DFT results

ottemannite Sn2S3 (Pnma), (001) surface by the study of adsorption in HSE06 (starting from r2SCAN+rVV10's structures) => adsorption energy of CO by HSE06 0.01 eV
CuZn2AlS4 (Pmn21), (110) surface, slab: large by the study of adsorption in HSE06 (starting from r2SCAN's structures) => adsorption energy of CO by HSE06 -0.47 eV
AgNiO4V (#148), (0001) surface, slab: large by the study of adsorption in HSE06 (starting from r2SCAN+rVV10's structures) => adsorption energy of CO by HSE06 -1.00 eV